Computed values

Within r2SCAN+rVV10, (001)-oriented m-ZrO₂ (P21/c) between two rhodium (110) electrodes shorted to each other (8 cation planes thick, clamped to the polar phase's lattice, twofold axis a along the polar phase's long axis, fcc Rh strained to fit the film, abrupt single-domain model, at the wider of its two interfaces) (remark: not checked against measurements) is found to have an area-normalised count of contacts from film oxygen to electrode rhodium of 8.8 per nm², a min. contact length (film O to electrode Rh) of 1.97 angstrom, a mean interfacial bond length between film O and electrode Rh of 2.12 angstrom, an area-normalised count of contacts from film zirconium to electrode rhodium of 21.3 per nm², a min. contact length (film Zr to electrode Rh) of 2.79 angstrom and a mean interfacial bond length between film Zr and electrode Rh of 3.27 angstrom. Nb in place of one Si atom in the top plane of the Si-terminated MnP-type RhSi(011) surface (axes b < a < c) was studied in rev-vdW-DF2 (remark: this method missed its lab check on pure metals; reference state: a whole plane shifted sideways, so it may depend on the slab's size), where its segregation energy relative to the equivalent site 4.2 Å below the surface (negative if this site is favored) equals -0.17 eV. The band of the Si-O stretch of O bonded to Mo and Si (mixed with the antisymmetric Mo-O stretch of O bonded to Mo and Si; the lower in wavenumber of 2 such; one mode per cell) at the reacting site after the step O-H* + O-MoO2Cl* → (O)2MoO2* + HCl (earlier: MoO2Cl2 binds at O-H and loses Cl as HCl) on Si(100)-(2×1), with one OH and one H on each dimer, and every OH on the same side of the row (1.2 nm² cell) was studied in r2SCAN+rVV10 (remark: not checked against measurements; the product may have lower forms), where its IR band intensity per simulation cell (electric field along the surface normal) equals 0.0 km/mol. SrO-terminated tetragonal SrTiO₃(001), initially bare, with 2.5 O per nm² each replaced by 2 Cl (1.21 nm^2 surface supercell) was studied in r2SCAN+rVV10 (remark: a rebuilt layer, which a real surface needn't reach; from a provisional projection), where its average ICOHP per intact Sr–O backbond prior to modification, for raised surface Sr coordinated to 4 added Cl equals -0.73 eV and its post-modification average ICOHP of the intact back-bonds to O from a raised surface Sr coordinated to 4 added Cl equals -1.07 eV. Cleavage fracture on (110) planes in CuPd [Pm-3m] (copper and palladium in the top layer of each fracture surface, split between planes spaced 2.11 Å apart) was studied in r²SCAN, where its unrelaxed separation energy at an opening displacement of 1.05 Å equals 1.960 J/m^2, its unrelaxed separation energy at an opening displacement of 1.4 Å equals 2.449 J/m^2, its unrelaxed separation energy at an opening displacement of 1.9 Å equals 2.867 J/m^2, its unrelaxed separation energy at an opening displacement of 2.6 Å equals 3.130 J/m^2, its unrelaxed separation energy at an opening displacement of 3.6 Å equals 3.239 J/m^2 and its unrelaxed cleavage energy at full separation equals 3.263 J/m^2. Within optB88-vdW on rev-vdW-DF2 geometries, an ordered monolayer of the carboxylic acid C7HF5O2 (R-COOH → RCOO* + ½ H2, R = pentafluorophenyl) on bare Pt(111) (3.75 molecules per nm², 2 per cell) (remark: not checked against measurements) is found to have an energy change per molecule on reaction of the gas with the uncoated surface (negative if energy is released) of -0.97 eV. Within rev-vdW-DF2//r2SCAN+rVV10, the reaction 1/2 H2(g) → H(surface) on Ge(111):H with one H on every top-layer Ge atom, plus 6.4 adsorbed H per nm² (1.25 nm^2 surface supercell) (remark: r2SCAN+rVV10 missed its lab check on metals; a rebuilt layer, which a real surface needn't reach) is found to have a coverage-averaged reaction energy, 0 → this coverage of 0.24 eV and a mean ΔE_rxn from 4.8 nm⁻² up to this coverage of 0.21 eV. Within r²SCAN, a P dopant on an O site (P_O) in monoclinic Ga₂O₃ (on O bonded to 4 Ga at 2.01 Å on average, magnetization 1 μB per cell at charge +4 and 0 μB per cell at charge +3) (remark: it has rearranged away from the named sites; one charge is never the lowest (negative U); the same atoms are lower as another defect; an unsure charge correction; one vibration describes it poorly; such barriers missed their lab check, and real ones can be far lower) is found to have an electron capture barrier from Marcus theory (initial charge state +4) of 0.11 eV. Within HSE06 on r2SCAN+rVV10 geometries, m-phase HfO₂ (P21/c) with a cerium content of 12.5% of all cations (-2% biaxial strain relative to the polar phase's (001) plane, lowest-energy orientation for this phase, one Hf₂₈Ce₄O₆₄ SQS cell) (remark: not checked against measurements; the monoclinic phase is strongly distorted) is found to have a ΔE vs. polar Pca21 film of -34.0 meV per formula unit. The recoil ejection of TiCl2 from the surface of TiN(100) slab, bare before N was replaced by 3 Cl at 2.8 per nm² (one trajectory at a recoil energy of 11.29 eV, collective outward-normal kick to TiCl₂ including bridging ligands, 3 Ti-N and 5 Cl-Ti surface bonds, Ti 2.69 Å below the highest atom, 0.71 nm² cell, 0 K) was studied in r2SCAN molecular dynamics, where its upward displacement of the TiCl₂ after 376.16 fs equals 6.51 angstrom. A C atom (bonded to 3 H and C; one of 2 alike) of intact adsorbed acetylacetone (enol) on clean Cu(111) surface (adsorbed at a surface density of 1.14 × 10¹⁴ per cm²) was studied in RPBE ΔSCF on r2SCAN+rVV10 geometries (remark: not checked against measurements), where its core-level C 1s binding-energy shift (relative to C bonded to 3 H and C in gaseous Hacac, a mean over 2 such atoms, after adding the adsorbate-free surface's work function) equals -1.38 eV. Disorder due to antisite defects in Ru₂Al₃ [I4/mmm] (LRO parameter S = 0.00 (S = 1 ordered, S = 0 random), ferromagnetic starting moments, static lattice, direction-averaged) was studied in r2SCAN + Kubo-Greenwood on PBEsol geometries (remark: not checked against measurements; the lattice partly rebuilt itself on relaxing; a cell changed shape, which a film might not allow; this functional tends to overestimate metals' moments; relaxed without spin), where its single-spin-channel residual resistivity ρ_0 (spin parallel to the initial magnetisation) equals 450 μΩ cm and its single-spin-channel residual resistivity ρ_0 (spin antiparallel to the initial magnetisation) equals 450 μΩ cm. Within optB88-vdW//rev-vdW-DF2, Al(N(CH3)2)3 adsorbed on Al-terminated θ-CuAl2(001) precovered with 3.3 (Cp) per nm² (cell cross-section 1.83 nm^2) (remark: the same calculation in rev-vdW-DF2 missed its lab check on clean surfaces) is found to have a ΔE_ads (negative for stable adsorption) of -1.18 eV. Within RPBE, Zn segregant at the N-terminated Rh(111)/TiN(111) coincidence interface (1 solute per 1.00 nm², 16:13 surface unit cell match, twist angle 13.9°, TiN strain -0.4% and -0.4%) (remark: not checked against measurements; an idealized interface, with no sites tried inside the TiN) is found to have a minimum segregation energy over all sites, relative to a substitutional site in bulk Rh (negative if bound) of -0.37 eV. An Ag interstitial (Agᵢ) in 4H-SiC (4H polytype, charge 0, spin 1/2, about Cs symmetry, nucleus: Si with 4 C at 1.87 to 1.90 Å and 1 Si at 2.55 Å, 2.55 Å from the atom with the most spin, mean of 2 alike) was studied in HSE (remark: this charge is never the stable one), where its atomic spin population (Voronoi partitioning) equals 0.039 electrons, its s-orbital spin population in the atom's PAW sphere equals 0.003 electrons, its atomic p spin population ρ_p (PAW sphere) equals -0.001 electrons and its d-orbital spin population in the atom's PAW sphere equals 0.011 electrons. Within PBEsol ΔSCF on r2SCAN geometries, the vacancy-Al pair (v_Y–Al_Y) in C-type Y₂O₃ (charge -3, on the Y site with 6 O at 2.28 Å and the Y site with 6 O at 2.25 to 2.33 Å, atom: Al with 4 O at 1.77 to 1.87 Å, part of the defect) (remark: such values missed their lab check, which had only other elements) is found to have an Al 2p binding energy minus that of aluminum substituting for yttrium in charge state 0 of -1.09 eV. Within PBEsol on HSE06 geometries, Sr on Hf's site next to W on Hf's site in monoclinic HfO2 [P21/c] (charge +1, spin 1/2, about C1 symmetry, nucleus: O with 1 O at 2.07 Å and 4 Hf at 2.21 to 2.49 Å, 2.07 Å from the atom with the most spin) (remark: this charge is never the stable one) is found to have a ¹⁷O isotropic hyperfine coupling constant of -59.2 MHz, an A_dip(¹⁷O) (A∥ = A_iso + 2A_dip) of -65.2 MHz, an electric quadrupole interaction constant eQV_zz/h of O-17 of -5.76 MHz and an atomic spin population (Voronoi partitioning) of 0.412 electrons. Within harmonic transition-state theory on rev-vdW-DF2, the reaction SiH(CH3)3* → SiH(CH3)2* + CH3* on Ir(111) precovered with 2.5 Me-amd per nm² (1.61 nm² cell, Me-amd: N,N'-dimethylacetamidinate) (remark: this method missed its lab check on clean surfaces' barriers; may be too fast, as any rise to the separated fragments isn't counted) is found to have a log10 k_fwd (s⁻¹) at 200 °C of -8.7, a log10 k_fwd (s⁻¹) at 300 °C of -5.3, a log10 k_fwd (s⁻¹) at 400 °C of -2.9 and a log10(reaction probability per collision from the gas) at 300 °C, site blocking by the layer ignored of -17.0. Within r2SCAN+rVV10//rev-vdW-DF2, H* on F-precovered, Si-terminated tetragonal WSi₂(112) (4.8 F/nm²) (cell cross-section 1.24 nm^2) (remark: the same calculation in rev-vdW-DF2 missed its lab check on clean surfaces) is found to have an E_form (ref. H₂(g)) of -0.41 eV and a shift in adsorption energy vs. the clean surface (positive if weaker) of 0.27 eV. A Mn interstitial (Mnᵢ) in Al₄Sb₃As [P-43m] (atomically ordered alloy) was studied in r2SCAN+rVV10 (remark: a lower state may be missing), where its no. of unpaired e⁻ (charge +2) equals 5, its no. of unpaired e⁻ (charge +1) equals 4, its Mn site-projected magnetic moment inside the PAW augmentation sphere, defect charge +2 equals 4.23 μ_B and its Mn site-projected magnetic moment inside the PAW augmentation sphere, defect charge +1 equals 3.75 μ_B. Within r2SCAN+rVV10, vacancy-compensated Al-doped ZrO₂ (monoclinic, P21/c) with 12.5% Al on cation sites and 3.12% vacancies on O sites (+2% biaxial strain relative to the polar phase's (111) plane, lowest-energy orientation for this phase, one Zr₂₈Al₄O₆₂ SQS cell) (remark: not checked against measurements) is found to have an average clamped static dielectric constant of 20.5, a static permittivity normal to the film at fixed strain, with its long axis at about 55° to the film's normal, its twofold axis at about 55° to the film's normal and the normal within its obtuse angle of 21.4, a mean electronic dielectric constant of 4.80, a minimum principal value of the static relative permittivity tensor at fixed strain of 17.2, an intermediate principal low-frequency dielectric constant at constant strain, ionic plus electronic of 21.2 and a largest principal static dielectric constant at fixed strain of 23.2. the aqueous oxidation of the Si-H bond of SiH(GeH3)2-H (a cluster model of SiGe) by H2O2 with NH3 (3 further explicit waters, etchant at 1 mol/L, its parts already together, multistep oxidation) was studied in B3LYP-D4/C-PCM (remark: this method missed its lab check), where its free energy rise between the two structures that determine the ωB97M-V barrier (25 °C) equals 108.6 kJ mol⁻¹. Within r2SCAN+rVV10, the etch step (*N)(*O)2Si(NH2) + HF(g) → (*N)(*O)SiF(NH2) + *OH (HF breaking the Si-O back bond, with a neighbouring group of the surface as the proton's relay) on amorphous Si₂N₂O with surface concentrations [NH₂] = 1.7 nm⁻², [OH] = 3.4 nm⁻² and [NH] = 3.4 nm⁻² (fourfold-coordinated Si, initially 1.63/1.64 Å from its O neighbors and 1.71/1.72 Å from its N neighbors, 1.63 Å bond dissociates, 1.18 nm² simulation cell) (remark: not checked against measurements; its edge-sharing tetrahedra may be unusually reactive; one patch of a glass that a learned potential made; one site of one small amorphous model; the surface is metastable, as it has a lower form) is found to have a relative energy of the product (separated reactants = 0) of -0.34 eV. Within r²SCAN, the P-As pair (P_N–As_N) in GaN (charge +1, C1 symmetry, local vibrational mode: the highest of 3, in a phonon gap) (remark: its lab check passed, but had no case like this) is found to have a mode frequency (harmonic) of 476 cm-1. Within LDA, polar o-Hf₀.₅Zr₀.₅O₂ with 3.12% of the cations replaced by Be and 1.56% of the O sites left vacant as compensation (-2% biaxial strain relative to the polar phase's (111) plane, lowest-energy orientation for this phase, one Zr₁₆Hf₁₅BeO₆₃ SQS cell) (remark: not checked against measurements) is found to have a ΔE vs. polar Pca21 film of 0.0 meV per formula unit. Within optB88-vdW//rev-vdW-DF2, the reaction SiHCl3* → SiHCl2* + Cl* on Si-terminated NbSi2(10-12) precovered with 3.9 CH3O per nm² (1.53 nm² cell) (remark: the same calculation in rev-vdW-DF2 missed its lab check on clean surfaces' barriers; the path may rise further; only an estimate, as no saddle converged) is found to have an E_TS − E(gas-phase reactant) of -0.25 eV. Within LC-ωPBE-D3(BJ)/SMD//B3LYP-D4 with no outer waters, the aqueous conversion of [TaO(H2SiO4)(OH)3(H2O)]²⁻ (distorted octahedral, singlet, ligand bound by 1 O, protonated at O ×2) to [TaO(H3SiO4)(OH)4]²⁻ (octahedral, singlet, ligand bound by 1 O, protonated at O ×3) (balanced by liquid water; ligand, in any protonation state: silicate) (remark: not checked against measurements) is found to have a standard free energy change ΔG° at 25 °C of -6.5 kJ mol⁻¹. A Ga atom (with a share of the trapped electrons; neighbours O at 1.85, 1.87 and 1.96 Å; nearest metal Zn at 2.64 Å; 1.7 Å from the defect) at an O vacancy (charge 0; the missing O was bonded to 2 Ga and 1 Zn; nearest metals Zn at 1.6 Å, Ga at 1.7 Å, Ga at 1.7 Å, Ga at 3.2 Å and Ga at 3.7 Å) in amorphous gallium zinc oxide with an atomic Ga:Zn ratio of 5:1 was studied in r2SCAN ΔSCF (remark: not checked against measurements; a learned potential made the glass), where its ΔBE(Ga 2p) relative to the Ga mean in the defect-free film equals 0.06 eV. gaseous PF5 (name: phosphorus pentafluoride) was studied in G0W0@ωB97X-D3(BJ)//ωB97X-D3(BJ), where its vertical ionization energy from occupied level 1 (counted from the HOMO, degenerate levels as one) equals 15.7 eV, its vertical ionization energy from occupied level 2 (counted from the HOMO, degenerate levels as one) equals 16.4 eV, its vertical ionization energy from occupied level 3 (counted from the HOMO, degenerate levels as one) equals 16.8 eV, its vertical ionization energy from occupied level 4 (counted from the HOMO, degenerate levels as one) equals 17.3 eV, its vertical ionization energy from occupied level 5 (counted from the HOMO, degenerate levels as one) equals 17.8 eV and its vertical ionization energy from occupied level 6 (counted from the HOMO, degenerate levels as one) equals 18.5 eV. a Si-site vacancy close to the interface of a Hf₀.₅Zr₀.₅O₂/SiO₂ bilayer on Si(001) (4-fold Si-coordinated site in Si, 1.7 Å away from interface 1, where the upper Si(001) face meets SiO₂) was studied in HSE (remark: one site in one model; one charge is only metastable; a nearby site is lower; a lower state of another sort isn't counted; the defect moves or rebonds away from this site; includes a wider rearrangement of the stack; this method missed its lab check; includes rebonding), where its optical (vertical) transition level ε_opt(+1→0) above the valence band edge of Si equals 0.95 eV, its E(q = 0, geometry of q = +1) − E(q = 0, relaxed geometry) equals 1.10 eV and its mass-weighted structural difference between the equilibrium geometries in charge states +1 and 0 equals 12.5 amu^½ Å. A surface N atom (bonded to 4 Ta, and to Si of the adsorbate; 0.3 Å above the adsorbate-free surface's top heavy atom) beside intact adsorbed SiH2Cl2 on TaN(100) (cubic, clean, distorted) (adsorbed at a surface density of 0.65 × 10¹⁴ per cm²) was studied in RPBE ΔSCF on r2SCAN+rVV10 geometries (remark: its lab check passed, but had no case like this; the thin slab distorts; the surface is metastable, as it has a lower form; the slab is probably too thin, so it may be 0.4 eV off; at best metastable, as a reacted form is lower), where its N 1s binding energy (referenced to the Fermi level, calibrated to one measured line) equals 398.35 eV and its N 1s relative binding energy (substrate line set to zero) equals -0.10 eV. Within r²SCAN, interfacial Ti replacing Al in the CSL-matched NiAl(110)/AlN(000-1) interface with N-terminated wurtzite AlN (1 solute per 0.93 nm², 8:11 surface unit cell match, twist angle 12.4°, AlN strain 3.7% and -2.7%) (remark: this method missed its lab check; an idealized interface, with no sites tried inside the AlN; the conductor would break within itself first) is found to have a Rice-Wang change in cleavage work per impurity atom (negative when embrittling), impurity left on the NiAl side of the cleaved interface of 0.53 eV and a change in interfacial work of separation ΔW_sep per area, solute on the NiAl side after fracture of 0.09 J/m^2.